HSE06 gives IrRuBaGe$_2$ in I-4m2 a density of states within about 0.2 eV of the Fermi energy of 0.315 states/eV per atom.

PBEsol predicts that Sr$_2$SiF$_8$ in C2/m has a calculated bandgap of 6.73 eV.

MGGAC predicts that Ni$_3$Ti$_4$ in R-3 has a density of states within about 0.4 eV of the Fermi energy of 1.204 states/eV per atom.

HSE06 gives neutral V$_\text{O}$ (next to 1 Ge) in Sn$_2$Mg$_2$GeO$_8$ in C2/m (26 atoms/cell) a calculated largest energy gap near the Fermi level of 2.415 eV and a calculated highest occupied to lowest unoccupied eigenvalue gap of 2.415 eV.

LDA predicts that the (11-20) surface of ScInSe2 in R-3m (5.8 Å film) has an EA of 4.15 eV.

PBEsol predicts that the (110) surface of Sc4PdAg3 in P4/mmm (11.8 Å film) has a vacuum work function of 3.60 eV.

r2SCAN gives neutral V$_\text{Zr}$ (next to 3 C and 3 N) in Zr$_2$Hf$_3$C$_2$N$_3$ in Cm (30 atoms/cell) a density of states within about 0.4 eV of the Fermi energy of 0.203 states/eV per atom.

PBEsol predicts that the (110) surface of NaCdSbS3 in C2/c (8.5 Å film) has a calculated minimum direct band gap of 0.544 eV.

BEEF-vdW predicts that the Sc$_2$PBi(11-20) surface in R-3m (t$_{film}$ = 7.6 Å) (remark: doubtful: it includes the strain energy of another functional's geometry) has a specific surface energy of 1.08 J/m².

PBEsol+U predicts that Ni$_\text{B}$ in CuBC$_4$N$_4$ in P-43m (substituted fraction x = 1/4) has a net spin magnetic moment per cell of 0.999 Bohr magnetons and a largest local spin magnetic moment μ$_{spin}$ of 0.199 Bohr magnetons.

r2SCAN gives neutral V$_\text{Ga}$ (site 2 of 2) in Ga$_2$NiRh$_4$Mn in P4/mmm (32 atoms/cell) a density of states within about 0.4 eV of the Fermi energy of 0.626 states/eV per atom, a degree of spin polarisation around E$_F$ of 24.13 %, a net spin magnetic moment per cell of 26.37 Bohr magnetons and a largest local spin magnetic moment μ$_{spin}$ of 3.870 Bohr magnetons.

PET-MAD-S 1.6 (machine-learned potential) gives NbTaSi in Fmmm (remark: without LO-TO splitting) a highest phonon wavenumber at q = 0 (without LO–TO splitting) of 391 cm⁻¹.